First-principles data

Task: estimate the B2GP-PLYP-D3(BJ)//ωB97X-D3(BJ) result for the gas-phase dissociative ionization e⁻ + InCl(OtBu) → InCl + OtBu⁺ (rearranged) + 2 e⁻ (remark: not checked against measurements).
Answer: thermochemical threshold energy at 0 K 7.01 eV

Task: estimate the r2SCAN-D4//ωB97X-D3(BJ) result for the gas-phase ion-pair formation e⁻ + ReO3Cl → ReO3⁺ + Cl⁻ + e⁻ (remark: not checked against measurements).
Answer: thermochemical threshold energy at 0 K 11.28 eV

Q: What does PBE0-D3(BJ)//ωB97X-D3(BJ) give for the gas-phase dissociative ionization e⁻ + Ru(C2H4)(CO) → Ru(CO)⁺ + C2H4 + 2 e⁻ (remark: not checked against measurements; a ground state's spin is unsure)?
A: The thermochemical threshold energy at 0 K is 9.07 eV.

Task: estimate the B2GP-PLYP-D3(BJ)//ωB97X-D3(BJ) result for the gas-phase dissociative ionization e⁻ + BMe(NH2)2 → B(NH2)2 + CH3⁺ + 2 e⁻ (remark: not checked against measurements).
Answer: thermochemical threshold energy at 0 K 14.16 eV

Task: estimate the B2GP-PLYP-D3(BJ)//ωB97X-D3(BJ) result for the gas-phase dissociative electron attachment e⁻ + OAc → CO2⁻ + CH3 (parent molecule: the neutral radical of the acetato ligand) (remark: not checked against measurements).
Answer: thermochemical threshold energy at 0 K -0.13 eV

Q: What does B2GP-PLYP-D3(BJ)//ωB97X-D3(BJ) give for the gas-phase dissociative electron attachment e⁻ + TaMeCl2 → TaCl2⁻ + CH3 (remark: not checked against measurements; a ground state's spin is unsure)?
A: The thermochemical threshold energy at 0 K is 1.46 eV.

Task: estimate the r2SCAN-D4//ωB97X-D3(BJ) result for the gas-phase dissociative electron attachment e⁻ + IrCp(PMe3) → Ir(PMe3)⁻ + Cp (remark: not checked against measurements; a ground state's spin is unsure).
Answer: thermochemical threshold energy at 0 K 2.96 eV

Q: What does CCSD(T)//ωB97X-D3(BJ) give for the gas-phase dissociative electron attachment e⁻ + MoCl4I → MoCl3I + Cl⁻ (remark: not checked against measurements; some of this molecule's thresholds have a large triples correction)?
A: The thermochemical threshold energy at 0 K is -1.62 eV.

Task: estimate the B2GP-PLYP-D3(BJ)//ωB97X-D3(BJ) result for the gas-phase dissociative electron attachment e⁻ + SnMe(NH2) → Sn(NH2) + CH3⁻ (remark: not checked against measurements).
Answer: thermochemical threshold energy at 0 K 2.47 eV

Task: estimate the B2GP-PLYP-D3(BJ)//ωB97X-D3(BJ) result for gas-phase NH₂⁺ formation via e⁻ + MoF₄(NH₂) → MoF₄ + NH₂⁺ + 2e⁻ (remark: not checked against measurements).
Answer: thermochemical threshold energy at 0 K 14.14 eV

Q: What does r2SCAN-D4//ωB97X-D3(BJ) give for gas-phase NH₂⁺ formation via e⁻ + SiH₃(NH₂) → SiH₃ + NH₂⁺ + 2e⁻ (remark: not checked against measurements)?
A: The thermochemical threshold energy at 0 K is 15.14 eV.

Q: What does PBE0-D3(BJ)//ωB97X-D3(BJ) give for dissociative electron attachment to gas-phase LuI₃ yielding I⁻ and LuI₂ (remark: not checked against measurements)?
A: The thermochemical threshold energy at 0 K is 0.79 eV.

Q: What does PBE0-D3(BJ)//ωB97X-D3(BJ) give for the appearance of I⁺ from gaseous CH₂BrI under electron impact (co-products: CH₂Br + 2 e⁻)?
A: The thermochemical threshold energy at 0 K is 12.48 eV.

Task: estimate the ωB97M-V//ωB97X-D3(BJ) result for the gas-phase dissociative electron attachment e⁻ + Os(OH)2 → Os(OH) + OH⁻ (remark: not checked against measurements; a ground state's spin is unsure).
Answer: thermochemical threshold energy at 0 K 2.64 eV

Q: What does CCSD(T)//ωB97X-D3(BJ) give for the gas-phase ion-pair formation e⁻ + SiCpH3 → SiH3⁺ + Cp⁻ + e⁻ (remark: not checked against measurements)?
A: The thermochemical threshold energy at 0 K is 9.30 eV.

Task: estimate the B2GP-PLYP-D3(BJ)//ωB97X-D3(BJ) result for the gas-phase dissociative electron attachment e⁻ + MoCpCl(CO)3 → MoCp(CO)3 + Cl⁻ (remark: not checked against measurements).
Answer: thermochemical threshold energy at 0 K -0.38 eV